Calculated properties

compound; case; functional; remark; thermodynamic threshold energy at 0 K [eV]
gas-phase dissociative ionization e⁻ + SnCl2(NMe2) → SnCl2 + NMe2⁺ + 2 e⁻; -; r²SCAN-D4//ωB97X-D3(BJ); "not checked against measurements; a ground state's spin is unsure; the ion is taken intact, though it has a lower isomer"; 9.70
the gas-phase ion-pair formation e⁻ + Si(NSi2H6) → Si⁻ + NSi2H6⁺ (rearranged) + e⁻; -; r²SCAN-D4//ωB97X-D3(BJ); not checked against measurements; 8.83
gas-phase ion-pair formation e⁻ + EtOH → C2H5⁺ + OH⁻ + e⁻; parent molecule: ethanol; ωB97M-V//ωB97X-D3(BJ); not checked against measurements; 10.25
gas-phase dissociative ionization e⁻ + MoO(OMe)2 → Mo(OMe)2 + O⁺ + 2 e⁻; -; B2GP-PLYP-D3(BJ)//ωB97X-D3(BJ); "not checked against measurements; a ground state's spin is unsure"; 20.65
gas-phase dissociative electron attachment e⁻ + ScCl3(NHMe2) → ScCl3⁻ + HNMe2; -; B2GP-PLYP-D3(BJ)//ωB97X-D3(BJ); not checked against measurements; 0.12
gas-phase dissociative ionization e⁻ + isoprene → CH3C(CH2)CHCH⁺ (rearranged) + H + 2 e⁻; parent molecule: 2-methyl-1,3-butadiene; PBE0-D3(BJ)//ωB97X-D3(BJ); -; 11.43
the gas-phase dissociative ionization e⁻ + IrFCl → IrF + Cl⁺ + 2 e⁻; -; B2GP-PLYP-D3(BJ)//ωB97X-D3(BJ); "not checked against measurements; includes a large, rough spin-orbit shift"; 16.94
Br atom elimination from AlH2Br upon gas-phase electron capture to leave the AlH2⁻ anion; -; CCSD(T)//ωB97X-D3(BJ); not checked against measurements; 3.31
gas-phase ion-pair formation e⁻ + Ru(allyl)(CO)2 → Ru(allyl)(CO)⁻ + CO⁺ + e⁻; -; r²SCAN-D4//ωB97X-D3(BJ); "not checked against measurements; a ground state's spin is unsure"; 15.06
Br atom elimination from NHBr upon gas-phase electron capture to leave the NH⁻ anion; -; B2GP-PLYP-D3(BJ)//ωB97X-D3(BJ); not checked against measurements; 1.79
gas-phase dissociative electron attachment e⁻ + SiMe2Cl2 → SiMe2Cl + Cl⁻; -; PBE0-D3(BJ)//ωB97X-D3(BJ); not checked against measurements; 1.31
gas-phase dissociative ionization e⁻ + PtMe3(OH) → PtMe2(OH)⁺ + CH3 + 2 e⁻; -; B2GP-PLYP-D3(BJ)//ωB97X-D3(BJ); not checked against measurements; 9.96
gas-phase dissociative ionization e⁻ + tBuF → CH3CF(CH2)CH3 + H⁺ + 2 e⁻; parent molecule: tert-butyl fluoride; CCSD(T)//ωB97X-D3(BJ); -; 18.00
Cl atom elimination from MoCl3 upon gas-phase electron capture to leave the MoCl2⁻ anion; -; r²SCAN-D4//ωB97X-D3(BJ); not checked against measurements; 1.71
the gas-phase dissociative ionization e⁻ + InCl(OtBu) → In(OtBu) + Cl⁺ + 2 e⁻; -; ωB97M-V//ωB97X-D3(BJ); not checked against measurements; 15.05
gas-phase ion-pair formation e⁻ + FeCp(SiH3)(CO)2 → FeCp(SiH3)(CO)⁻ + CO⁺ + e⁻; -; ωB97M-V//ωB97X-D3(BJ); "not checked against measurements; the double hybrid and the other functionals disagree"; 14.33
gas-phase ion-pair formation e⁻ + GaMe2(NH2) → GaMe(NH2)⁺ + CH3⁻ + e⁻; -; ωB97M-V//ωB97X-D3(BJ); not checked against measurements; 9.47
the gas-phase ion-pair formation e⁻ + MgEt(NH2) → Mg(NH2)⁻ + C2H5⁺ + e⁻; -; B2GP-PLYP-D3(BJ)//ωB97X-D3(BJ); not checked against measurements; 9.48
Cl⁺ fragment ion production via e⁻ + CuFCl → CuF + Cl⁺ + 2e⁻ in the gas phase; -; ωB97M-V//ωB97X-D3(BJ); "not checked against measurements; the double hybrid and the other functionals disagree"; 15.88
the gas-phase dissociative ionization e⁻ + c-C4H8 → C4H7 (SMILES [CH]1CCC1) + H⁺ + 2 e⁻; parent molecule: cyclobutane; PBE0-D3(BJ)//ωB97X-D3(BJ); -; 17.66
the gas-phase ion-pair formation e⁻ + ZnEt(iPr) → Zn(iPr)⁺ + C2H5⁻ + e⁻; -; ωB97M-V//ωB97X-D3(BJ); not checked against measurements; 9.74
gas-phase DEA channel W(CO)2(N2) + e⁻ → W(CO)2⁻ + N2; -; CCSD(T)//ωB97X-D3(BJ); "not checked against measurements; some of this molecule's thresholds have a large triples correction"; -0.46
the gas-phase dissociative ionization e⁻ + RhCl2(OH) → RhCl(OH)⁺ + Cl + 2 e⁻; -; B2GP-PLYP-D3(BJ)//ωB97X-D3(BJ); "not checked against measurements; a ground state's spin is unsure"; 12.02
the gas-phase ion-pair formation e⁻ + BFI2 → BI2⁺ + F⁻ + e⁻; -; PBE0-D3(BJ)//ωB97X-D3(BJ); not checked against measurements; 10.39
gas-phase DEA channel Ni(C2H4)(CO)3 + e⁻ → Ni(CO)3⁻ + C2H4; -; PBE0-D3(BJ)//ωB97X-D3(BJ); not checked against measurements; -0.51
the gas-phase dissociative ionization e⁻ + GaHMe → GaH + CH3⁺ + 2 e⁻; -; r²SCAN-D4//ωB97X-D3(BJ); not checked against measurements; 11.66
gas-phase dissociative electron attachment e⁻ + IrCp(N2) → Ir(N2) + Cp⁻; -; r²SCAN-D4//ωB97X-D3(BJ); not checked against measurements; 1.89
gas-phase dissociative ionization e⁻ + InH(NMe2) → InH⁺ + NMe2 + 2 e⁻; -; r²SCAN-D4//ωB97X-D3(BJ); not checked against measurements; 8.97
gas-phase dissociative electron attachment e⁻ + BEtCl → BEt + Cl⁻; -; r²SCAN-D4//ωB97X-D3(BJ); not checked against measurements; 1.00
gas-phase dissociative electron attachment e⁻ + MoCpH2 → MoH2 + Cp⁻; -; ωB97M-V//ωB97X-D3(BJ); not checked against measurements; 1.71
electron-impact ion-pair formation from gas-phase B(SiCl3)Cl2 yielding BCl2⁺ and SiCl3⁻; -; ωB97M-V//ωB97X-D3(BJ); not checked against measurements; 8.00
the gas-phase dissociative electron attachment e⁻ + AsHPh → AsPh⁻ + H; -; ωB97M-V//ωB97X-D3(BJ); not checked against measurements; 1.72